Calculated properties

| Crystal | Space group | Case | Theory | Remark | Result |
|---|---|---|---|---|---|
| alpha-NaVO3 | C2/c | electrons | r²SCAN with spin–orbit coupling | The electrons are so heavy that they may hop rather than move in bands, which the calculation assumes | Seebeck coefficient at 300 K (doping 1e+18 per cm³) -860 μV/K; Seebeck coefficient at 300 K (doping 1e+19 per cm³) -661 μV/K; Seebeck coefficient at 300 K (doping 1e+20 per cm³) -463 μV/K; Seebeck coefficient at 300 K (doping 1e+21 per cm³) -264 μV/K |
| parkerite-type Bi<sub>2</sub>Rh<sub>3</sub>S<sub>2</sub> | - | holes | r²SCAN with spin–orbit coupling | The undoped crystal's own electrons and holes change the coefficient by 10 μV/K or more up to 10²¹ per cm³ at 300 K, up to 10²¹ at 600 K and up to 10²¹ at 900 K, and the second set's often at heavier doping and lower temperature too. Those values, of which some even have their sign reversed, hang on the overlap, and on giving electrons and holes the same relaxation time. r2SCAN can close a real gap | Seebeck coefficient at 300 K (doping 1e+18 per cm³) 5 μV/K; Seebeck coefficient at 300 K (doping 1e+19 per cm³) 5 μV/K; Seebeck coefficient at 300 K (doping 1e+20 per cm³) 5 μV/K; Seebeck coefficient at 300 K (doping 1e+21 per cm³) 2 μV/K |
| ZnBaCl<sub>4</sub> | Pbcn, #60 | electron transport | HSE06 with spin–orbit coupling | - | Seebeck coefficient at 300 K (doping 1e+18 per cm³) -392 μV/K; Seebeck coefficient at 300 K (doping 1e+19 per cm³) -203 μV/K; Seebeck coefficient at 300 K (doping 1e+20 per cm³) -66 μV/K; Seebeck coefficient at 300 K (doping 1e+21 per cm³) -41 μV/K |
| V<sub>3</sub>LaO<sub>9</sub> | P2<sub>1</sub>/m, #11 | electron transport | HSE06 with spin–orbit coupling | - | Seebeck coefficient at 300 K (doping 1e+18 per cm³) -712 μV/K; Seebeck coefficient at 300 K (doping 1e+19 per cm³) -514 μV/K; Seebeck coefficient at 300 K (doping 1e+20 per cm³) -318 μV/K; Seebeck coefficient at 300 K (doping 1e+21 per cm³) -134 μV/K |
| SnSrF<sub>4</sub> | P4/nmm, #129 | holes | r²SCAN with spin–orbit coupling | - | Seebeck coefficient at 300 K (doping 1e+18 per cm³) 745 μV/K; Seebeck coefficient at 300 K (doping 1e+19 per cm³) 546 μV/K; Seebeck coefficient at 300 K (doping 1e+20 per cm³) 348 μV/K; Seebeck coefficient at 300 K (doping 1e+21 per cm³) 153 μV/K |
| Zn<sub>3</sub>GeF<sub>8</sub> | Cm, #8 | holes | r²SCAN with spin–orbit coupling | - | Seebeck coefficient at 300 K (doping 1e+18 per cm³) 679 μV/K; Seebeck coefficient at 300 K (doping 1e+19 per cm³) 480 μV/K; Seebeck coefficient at 300 K (doping 1e+20 per cm³) 282 μV/K; Seebeck coefficient at 300 K (doping 1e+21 per cm³) 91 μV/K |
| BaTi(AsO4)2 | C2/m | holes | HSE06 with spin–orbit coupling | - | Seebeck coefficient at 300 K (doping 1e+18 per cm³) 709 μV/K; Seebeck coefficient at 300 K (doping 1e+19 per cm³) 510 μV/K; Seebeck coefficient at 300 K (doping 1e+20 per cm³) 313 μV/K; Seebeck coefficient at 300 K (doping 1e+21 per cm³) 123 μV/K |
| PrBa<sub>2</sub>SbO<sub>6</sub> | R-3, #148 | holes | HSE06 | - | Seebeck coefficient at 300 K (doping 1e+18 per cm³) 778 μV/K; Seebeck coefficient at 300 K (doping 1e+19 per cm³) 580 μV/K; Seebeck coefficient at 300 K (doping 1e+20 per cm³) 382 μV/K; Seebeck coefficient at 300 K (doping 1e+21 per cm³) 187 μV/K |
| K<sub>3</sub>NO<sub>4</sub> | Pnma, #62 | holes | r²SCAN with spin–orbit coupling | The holes are so heavy that they may hop rather than move in bands, which the calculation assumes | Seebeck coefficient at 300 K (doping 1e+18 per cm³) 833 μV/K; Seebeck coefficient at 300 K (doping 1e+19 per cm³) 634 μV/K; Seebeck coefficient at 300 K (doping 1e+20 per cm³) 436 μV/K; Seebeck coefficient at 300 K (doping 1e+21 per cm³) 235 μV/K |
| Sn<sub>2</sub>CaF<sub>6</sub> | P-1, #2 | electron transport | r²SCAN with spin–orbit coupling | - | Seebeck coefficient at 300 K (doping 1e+18 per cm³) -558 μV/K; Seebeck coefficient at 300 K (doping 1e+19 per cm³) -360 μV/K; Seebeck coefficient at 300 K (doping 1e+20 per cm³) -170 μV/K; Seebeck coefficient at 300 K (doping 1e+21 per cm³) -66 μV/K |
| LaInGeS4 | P21 | electrons | HSE06 with spin–orbit coupling | - | Seebeck coefficient at 300 K (doping 1e+18 per cm³) -546 μV/K; Seebeck coefficient at 300 K (doping 1e+19 per cm³) -352 μV/K; Seebeck coefficient at 300 K (doping 1e+20 per cm³) -178 μV/K; Seebeck coefficient at 300 K (doping 1e+21 per cm³) -39 μV/K |
| IrSbAs | P2<sub>1</sub>/c, #14 | electron transport | HSE06 with spin–orbit coupling | - | Seebeck coefficient at 300 K (doping 1e+18 per cm³) -486 μV/K; Seebeck coefficient at 300 K (doping 1e+19 per cm³) -307 μV/K; Seebeck coefficient at 300 K (doping 1e+20 per cm³) -199 μV/K; Seebeck coefficient at 300 K (doping 1e+21 per cm³) -100 μV/K |
| BiGaO3 | P4mm | holes | r²SCAN with spin–orbit coupling | - | Seebeck coefficient at 300 K (doping 1e+18 per cm³) 563 μV/K; Seebeck coefficient at 300 K (doping 1e+19 per cm³) 366 μV/K; Seebeck coefficient at 300 K (doping 1e+20 per cm³) 179 μV/K; Seebeck coefficient at 300 K (doping 1e+21 per cm³) 61 μV/K |
| HgAg<sub>2</sub>SiSe<sub>2</sub>S<sub>2</sub> | C2, #5 | electron transport | r²SCAN with spin–orbit coupling | The undoped crystal's own electrons and holes change the coefficient by 10 μV/K or more up to 10¹⁸ per cm³ at 900 K, and the second set's often at heavier doping and lower temperature too. Those values hang on the gap, and on giving electrons and holes the same relaxation time. r2SCAN usually makes a gap too narrow. HSE06 gives these bands a gap of 1.25 eV | Seebeck coefficient at 300 K (doping 1e+18 per cm³) -269 μV/K; Seebeck coefficient at 300 K (doping 1e+19 per cm³) -106 μV/K; Seebeck coefficient at 300 K (doping 1e+20 per cm³) -31 μV/K |
| Sr<sub>2</sub>LiGe<sub>3</sub> | Fmmm, #69 | holes | HSE06 with spin–orbit coupling | - | Seebeck coefficient at 300 K (doping 1e+18 per cm³) -4 μV/K; Seebeck coefficient at 300 K (doping 1e+19 per cm³) -4 μV/K; Seebeck coefficient at 300 K (doping 1e+20 per cm³) -3 μV/K; Seebeck coefficient at 300 K (doping 1e+21 per cm³) 4 μV/K |
| CsKNa2Li12Si4O16 | I4/m | holes | HSE06 with spin–orbit coupling | - | Seebeck coefficient at 300 K (doping 1e+18 per cm³) 699 μV/K; Seebeck coefficient at 300 K (doping 1e+19 per cm³) 501 μV/K; Seebeck coefficient at 300 K (doping 1e+20 per cm³) 304 μV/K; Seebeck coefficient at 300 K (doping 1e+21 per cm³) 121 μV/K |
| ErLiS<sub>2</sub> | R-3m, #166 | holes | r²SCAN with spin–orbit coupling | - | Seebeck coefficient at 300 K (doping 1e+18 per cm³) 579 μV/K; Seebeck coefficient at 300 K (doping 1e+19 per cm³) 380 μV/K; Seebeck coefficient at 300 K (doping 1e+20 per cm³) 184 μV/K; Seebeck coefficient at 300 K (doping 1e+21 per cm³) 56 μV/K |
| SeS | C2, #5 | holes | r²SCAN with spin–orbit coupling | - | Seebeck coefficient at 300 K (doping 1e+18 per cm³) 584 μV/K; Seebeck coefficient at 300 K (doping 1e+19 per cm³) 387 μV/K; Seebeck coefficient at 300 K (doping 1e+20 per cm³) 200 μV/K; Seebeck coefficient at 300 K (doping 1e+21 per cm³) 68 μV/K |
| CsNaTiO3 | Cmcm | holes | r²SCAN with spin–orbit coupling | - | Seebeck coefficient at 300 K (doping 1e+18 per cm³) 720 μV/K; Seebeck coefficient at 300 K (doping 1e+19 per cm³) 522 μV/K; Seebeck coefficient at 300 K (doping 1e+20 per cm³) 324 μV/K; Seebeck coefficient at 300 K (doping 1e+21 per cm³) 129 μV/K |
| CsC<sub>2</sub>N<sub>5</sub> | C2/c, #15 | electron transport | HSE06 with spin–orbit coupling | - | Seebeck coefficient at 300 K (doping 1e+18 per cm³) -690 μV/K; Seebeck coefficient at 300 K (doping 1e+19 per cm³) -491 μV/K; Seebeck coefficient at 300 K (doping 1e+20 per cm³) -294 μV/K; Seebeck coefficient at 300 K (doping 1e+21 per cm³) -109 μV/K |
| CsICl<sub>2</sub> | R-3m, #166 | holes | r²SCAN with spin–orbit coupling | - | Seebeck coefficient at 300 K (doping 1e+18 per cm³) 685 μV/K; Seebeck coefficient at 300 K (doping 1e+19 per cm³) 488 μV/K; Seebeck coefficient at 300 K (doping 1e+20 per cm³) 296 μV/K; Seebeck coefficient at 300 K (doping 1e+21 per cm³) 124 μV/K |
| Bi<sub>4</sub>GeTe<sub>6</sub>S | P-3m1, #164 | electron transport | HSE06 with spin–orbit coupling | - | Seebeck coefficient at 300 K (doping 1e+18 per cm³) -143 μV/K; Seebeck coefficient at 300 K (doping 1e+19 per cm³) -151 μV/K; Seebeck coefficient at 300 K (doping 1e+20 per cm³) -43 μV/K |
| K<sub>2</sub>PbO<sub>6</sub>H<sub>6</sub> | R-3, #148 | holes | HSE06 with spin–orbit coupling | - | Seebeck coefficient at 300 K (doping 1e+18 per cm³) 786 μV/K; Seebeck coefficient at 300 K (doping 1e+19 per cm³) 587 μV/K; Seebeck coefficient at 300 K (doping 1e+20 per cm³) 389 μV/K; Seebeck coefficient at 300 K (doping 1e+21 per cm³) 193 μV/K |
| WCa<sub>2</sub>O<sub>5</sub> | P2<sub>1</sub>/c, #14 | holes | HSE06 with spin–orbit coupling | - | Seebeck coefficient at 300 K (doping 1e+18 per cm³) 632 μV/K; Seebeck coefficient at 300 K (doping 1e+19 per cm³) 435 μV/K; Seebeck coefficient at 300 K (doping 1e+20 per cm³) 249 μV/K; Seebeck coefficient at 300 K (doping 1e+21 per cm³) 101 μV/K |